DFT results

Ti4Au4AlIn3 (Imm2) was studied in SG4, where its energy of mixing from TiAuAl and TiAuIn in the P63/mmc structure equals 5.599 meV/atom.